Calculated properties

DFT (LDA) predicts that ordered PbCdSn₂Te₀.₅S₃.₅ in Cm, #8 (remark: doubtful: it includes the strain energy of another functional's geometry) has a formation energy referenced to the Imma phases of PbCdSn₂Te₄ and PbCdSn₂S₄ of 17.28 meV/atom.
DFT (LDA) gives ordered PbCdSn₂Te₃.₅S₀.₅ in Cm, #8 (remark: doubtful: it includes the strain energy of another functional's geometry) a formation energy referenced to the Imma phases of PbCdSn₂Te₄ and PbCdSn₂S₄ of 18.57 meV/atom.